Calculations on the reaction SiH3* → SiH2* + H* (decomposition of an adsorbed fragment; the group's H moves to a surface Si atom that is three or more bonds from its site, and its Si atom bonds to a surface Si atom that is two bonds from its site) at the two atoms of one dimer (Si-SiH3 and Si-H) on otherwise bare Si(001)-(2×1) strained +1.5% in plane (lateral cell area of 2.44 nm²) with HSE06-D3(BJ)//r2SCAN+rVV10 (remark: r2SCAN+rVV10 missed its lab check on barriers; a bare dimer is flat rather than buckled in some state; a lower path may exist; a spin crossing wasn't calculated; on this stretched face a flat dimer may be lower) yield a forward activation energy of 1.00 eV and an activation energy for the back reaction of 1.59 eV.
With ωB97M-V//r2SCAN+rVV10, we obtain for the reaction N-SiCl3* + NH3 → N-SiCl2(NH2)* + HCl (co-reactant's ligand exchange; following N-H* + SiCl4 → N-SiCl3* + HCl; the grafted Si is bonded to one NH of the surface) on β-Si<sub>3</sub>N<sub>4</sub>(0001), surface coverage 6.0 NH<sub>2</sub> nm⁻² and 6.0 NH nm⁻² (lateral cell area of 1.50 nm²) (remark: r2SCAN+rVV10 missed its lab check on barriers) an activation barrier relative to the adsorbed state of 0.63 eV, an apparent barrier referenced to separated reactants of 0.29 eV, an E<sub>b</sub>,rev referenced to the adsorbed products of 1.05 eV and an energetic span δE, max(E<sub>j</sub> − E<sub>i</sub>) with state j after state i, desorption included of 1.01 eV.
Calculations on the etch step HF(g) → F (on 1 In) + H (on 1 O) (HF splitting its H-F bond, starting over Zn and O) on OH-covered amorphous InGaZnO<sub>4</sub> (6.9 nm⁻²) (A = 1.16 nm² per surface cell) with rev-vdW-DF2//r2SCAN+rVV10 (remark: not checked against measurements; one patch of a glass that a learned potential made; the surface is metastable, as it has a lower form) yield an activation barrier relative to the adsorbed state of 0.22 eV, an energy of the TS referenced to the separated reactants of -0.55 eV and an energy barrier for the back reaction of 0.18 eV.
Calculations on the reaction Si-O + HCl → Si-Cl + H-O of one molecule with one Si-O bond in amorphous SiO2 (at the bond with the lowest transition state found) with PBE0-D3(BJ) on r2SCAN+rVV10 geometries (remark: barely checked against measurements; a learned potential made the glass; probably about 0.2 eV too low, to judge by coupled cluster on molecules; a higher saddle may lie on the way) yield a ΔE‡ relative to the molecule's lowest minimum beside the bond of 1.01 eV.